First-principles data

| formula | system | functional | remark | Al 2p3/2 relative binding energy (substrate line set to zero) [eV] |
|---|---|---|---|---|
| bare amorphous Al<sub>2</sub>O<sub>3</sub> substrate | surface Al atom (bonded to 4 O, and to N of the adsorbate; 1.2 Å below the adsorbate-free surface's top heavy atom) beside intact adsorbed pyridine, adsorbed at a surface density of 0.90 × 10¹⁴ per cm² | PBEsol ΔSCF on r²SCAN+rVV10 geometries | one small patch, and a learned potential made the glass; a bond of the surface opens | 0.36 |